First-principles data

Compound & Space group & Case & Theory & Result \\
\hline
Ni₂AlSb & P4mm & +3% isotropic strain within the (100) plane & DFT-LDA & D(E) averaged from about 0.2 eV below to about 0.2 eV above EF 0.394 states/eV per atom; mean Fermi speed 4.979 10⁵ m/s \\
Ge8SSe7 & Pm & - & rev-vdW-DF2 & a 4.392 Å; lattice parameter b 7.728 Å; cell parameter along the c axis 10.98 Å; mass per unit volume 5.195 g/cm3; mean nearest-neighbour (NN) spacing 2.557 Å; β (conventional cell) 90.19 ° \\